Calculated properties

r2SCAN+rVV10 predicts that Y substituting for Ga at the 180° domain wall on (11-20) in wurtzite GaN (armchair IDB, q = 0, 1 defect per 114 Å² of wall, rigid planar wall motion) (remark: not checked against measurements) has a barrier for the wall to step through the defect (easier direction) of 1.990 eV, a barrier for the wall to step through the defect (harder direction) of 1.991 eV, a highest overall climb for the wall to pass the defect (easier direction) of 2.408 eV, a highest overall climb for the wall to pass the defect (harder direction) of 2.409 eV and a barrier for the same area of wall without the defect of 2.263 eV.